Computed values

The band of the C-H stretch of CH2 bonded to two C (mixed with the antisymmetric C-H stretch of CH2 bonded to C and Si; one mode per cell) at the reacting site after the step Si-H* + Si(nPr)Cl3 → Si-Si(nPr)Cl2* + HCl on H-terminated Si(100)-(2×1) (one H per dimer atom) (slab model with a cell area of 1.2 nm²) was studied in DFT (PBEsol) (remark: not checked against measurements; the product may have lower forms; rough, from few k-points), where its in-plane infrared intensity Ix + Iy per cell equals 3.9 km/mol. Within rev-vdW-DF2, the band of the Si-O stretch of OH bonded to Si (mixed with the motion of the slab's own bonds; one mode per cell) at the reacting site after the step Mo(CO)6 → Mo(CO)5* + CO on α-cristobalite SiO2(101) surface with 4.9 single silanol groups per nm² (slab model with a cell area of 1.6 nm²) (remark: not checked against measurements; the product may have lower forms) is found to have an IR intensity per cell from the dynamic dipole normal to the surface of 23 km/mol.